compound & system & method & remark & ΔI$_{IR}$ gained per cell (equal-height single line) [km/mol] \\
\hline
low-cristobalite SiO$_2$(101) (single-silanol coverage: 4.9 nm⁻²) & gain peak (mostly the antisymmetric C-H stretch of CH3 bonded to C) in the infrared difference spectrum (after less before, reacting groups only, field normal to the surface, 20 cm-1 line width) of the step O-H* + Hf(NEtMe)4 → O-Hf(NEtMe)3* + HNEtMe, cell area 1.6 nm² & r²SCAN+rVV10 & not checked against measurements; the product may have lower forms & 43 \\
dimerized Si(100) slab (2×1 reconstruction, one terminal H per dimer atom) & gain peak (mostly the Si-H stretch of SiH bonded to three Si) in the infrared difference spectrum (after less before, reacting groups only, field normal to the surface, 20 cm-1 line width) of the step Si-H* + HfCp(NMe2)3 → Si-Hf(C5H5)(NMe2)2* + HNMe2, cell area 1.2 nm² & r²SCAN+rVV10 & not checked against measurements; this method's intensities are noisy on Si and Ge, and weak ones by twofold or more; the product may have lower forms & 14 \\